crystal & space group & system & theory & remark & fraction of the adsorbate-free film's ballistic conductance along the same lattice direction \\
\hline
Rh & #225 & unsupported (111) film with a thickness of 1.76 nm, made, slab of 8 atomic layers, ordered H adlayer (8 atoms/nm²) on the top surface, 300 K, transport along [1$\bar{2}$1] & r²SCAN & not checked against measurements; magnetic here, unlike the bulk, perhaps spuriously; functionals differ widely on its moments; for the clean film: the relaxation wasn't fully converged; for the clean film: its moments are unsure & 0.959 \\